Mo at the (10-11)[1-210] symmetric tilt grain boundary of hcp Ru, 0.66 nm² per solute atom | DFT-r2SCAN (remark: not checked against measurements) | solute segregation energy at the as-cleaved fracture surface, no redistribution to more stable sites, relative to a substitutional site in bulk Ru (negative means attraction to the surface) 0.14 eV